First-principles data

[r2SCAN+rVV10] NiV2Se4 (space group P-3m1): basal-plane hole effective mass = 0.35 mₑ
[r2SCAN+rVV10] C11H16BNO4 (space group P21): hole effective mass along a = 1.8 mₑ, hole effective mass along b = 23 mₑ
[r2SCAN+rVV10] BaCuBr5 (space group C2/c): hole effective mass along a direction 8° from [10−1] = 0.42 mₑ, hole effective mass along b = 1.6 mₑ, hole effective mass along a direction 4° from [101] = 2.8 mₑ
[r2SCAN+rVV10] K2Cu2HgCl6 (space group C2/m): hole effective mass along b = 1.1 mₑ, hole effective mass along a direction 13° from [10−1] = 3.2 mₑ, hole effective mass along a direction 21° from [101] = 12 mₑ